First-principles data

RhMgSi [Pnma]
functional: r2SCAN+rVV10
net magnetic moment: 0.0 μB per atom

Ga2SrB2O7 [Cmcm]
functional: r2SCAN+rVV10
net magnetic moment: 0.0 μB per atom

La5Si3 [P63/mcm]
functional: r2SCAN+rVV10
remark: the magnetic order is undecided
net magnetic moment: 0.3 μB per atom

B16Se15S [Cm]
functional: r2SCAN+D4
net magnetic moment: 0.0 μB per atom